DFT results

Y2Au2S3O (space group Pm) / LDA (remark: doubtful: it includes the strain energy of another functional's geometry) / energy of mixing ΔE_mix (reference states: YAuO2 and YAuS2, both in space group R-3m): 39.43 meV atom⁻¹
YAuSO (space group Cm) / RPA@r2SCAN (remark: doubtful: it includes the strain energy of another functional's geometry) / energy of mixing ΔE_mix (reference states: YAuO2 and YAuS2, both in space group R-3m): 29.74 meV atom⁻¹